Simulation summary

| formula | space group | system | experiment | functional | remark | result |
|---|---|---|---|---|---|---|
| Cd2P3I(001) surface | No. 15 | film 14.7 angstroms in thickness | - | GGA-PBE | doubtful: it includes the strain energy of another functional's geometry | γ_surf 0.6 J/m^2 |
| Ag2GeO3(100) surface | No. 59 | film 9.1 angstroms in thickness | - | PET-OMAD-S (machine-learned potential) | - | γ_surf 0.6 J/m^2 |
| RuCuAl4 | R-3m | Si substituting for Al (10-fold site), 1 in 16 | - | GGA-PBEsol | - | near-Fermi-level density of states (DOS, window half-width ≈ 0.4 eV) 0.384 states/eV per atom |
| Ru2CoNi(110) surface | No. 47 | film 4.2 angstroms in thickness | - | GGA-PBE | - | electron work function 5.1 eV |
| Ge2SeS | - | 2D form | - | WC | - | electron affinity 3.5 eV |
| fcc Co(001) surface | - | film 14.1 angstroms in thickness | Co (Fm-3m): mean surface energy = 1.95 J/m² (solid-vapour, near melting point) | MEAM (force field) | - | γ_surf 2.3 J/m^2 |
| Nb4CN(010) surface | No. 11 | film 7.8 angstroms in thickness | - | r²SCAN | - | average nearest-neighbor distance ⟨d_NN⟩ 2.102 angstrom; slab thickness between the outermost nuclei 6.124 angstrom; minimum atomic pair distance r_min 2.017 angstrom |
| 4H-SiC | - | substitutional Sb impurity at the Si site (site 1 of 2), on 1 of 16 sublattice sites | undoped SiC (4H, P63mc): band gap = 3.26 eV (indirect) | GGA-PBEsol | - | calculated maximum bandgap in the neighbourhood of the Fermi energy 2.045 eV; calculated gap between the highest occupied and lowest unoccupied levels 0.000 eV |
| tetragonal TlInSe2(101) surface | No. 140 | film 10.4 angstroms in thickness | - | GGA-PBE | - | electron affinity 3.5 eV |
| InGa5N6 | No. 146 | neutral Ga vacancy defect (site 2 of 3), 24-atom host supercell | - | GGA-PBEsol | - | average outward displacement of the defect's nearest neighbors 0.188 angstrom; maximum change in position of a host atom 0.203 angstrom |
| LaSn4 | No. 63 | - | - | MACE-MPA-0 (machine-learned potential) | - | VRH shear modulus G 19.86 GPa; VRH-averaged elastic modulus E 52.77 GPa; highest Gamma-point phonon wavenumber of the calculated cell 139.0 cm^-1; Poisson's ratio ν_H in the Hill approximation 0.329; longitudinal wave velocity of the polycrystalline aggregate 3.274 km s⁻¹; shear sound speed (polycrystalline) 1.654 km s⁻¹ |
| CdZnO2 | R3m | neutral Cd vacancy, 28-atom cell | - | GGA-PBEsol | - | average outward displacement of the defect's nearest neighbors 0.015 angstrom; maximum change in position of a host atom 0.162 angstrom |
| MoSi2-type Hf2Cu | I4/mmm | - | - | GGA-PBEsol | - | near-Fermi-level density of states (DOS, window half-width ≈ 0.4 eV) 0.602 states/eV per atom |
| MoCrSi2(001) surface | No. 4 | film 14.1 angstroms in thickness | - | GGA-PBEsol | - | electron work function 4.1 eV |
| Y3FeCu | No. 176 | - | - | PBE+rVV10L | - | net spin moment 0.0 μB/atom |
| TaSnS2 | P63/mmc | neutral S vacancy, 32-atom cell, from the pure elements | - | r²SCAN | doubtful: it includes the strain energy of another functional's geometry | defect formation enthalpy ΔH_f 3.5 eV |
| Zr3Ni3Sb4 | I-43d | neutral Ni-on-Zr antisite, 40-atom cell, from the pure elements | - | GGA-PBEsol | - | defect formation enthalpy ΔH_f 3.9 eV |
| GaAlNAs(11-20) surface | No. 160 | film 5.3 angstroms in thickness | - | GGA-PBE | - | γ_surf 0.4 J/m^2 |
| Al2NP(11-20) surface | No. 166 | film 9.4 angstroms in thickness | - | r²SCAN | - | near-Fermi-level density of states (DOS, window half-width ≈ 0.2 eV) 0.091 states/eV per atom |
| Mo3SSe3Te2 | - | neutral Mo vacancy defect (next to 2 S, 2 Se and 2 Te) in a sheet, 27-atom host supercell | - | GGA-PBEsol | doubtful: the k-points may have missed a band edge, or a crossing of bands | VBM depth below vacuum 5.0 eV |
| CrGe2Se3 | No. 71 | - | - | WC | - | near-Fermi-level density of states (DOS, window half-width ≈ 0.4 eV) 0.289 states/eV per atom; near-E_F spin polarization 95.41 %; maximum local spin moment 3.565 μB |
| TaMoSe4 | - | neutral Ta vacancy defect in a sheet, 36-atom host supercell | - | GGA-PBE | - | near-Fermi-level density of states (DOS, window half-width ≈ 0.4 eV) 0.400 states/eV per atom |
| B27 FeB(001) surface | - | film 9.9 angstroms in thickness | FeB (Pnma): work function = 3.6 eV | rev-vdW-DF2 | - | electron work function 5.0 eV |
| PtBi2 | No. 139 | - | - | GGA-PBE | - | C13 36.85 GPa; C33 58.01 GPa; C44 15.06 GPa; Poisson's ratio ν_H in the Hill approximation 0.372; longitudinal wave velocity of the polycrystalline aggregate 2.307 km s⁻¹; shear sound speed (polycrystalline) 1.043 km s⁻¹ |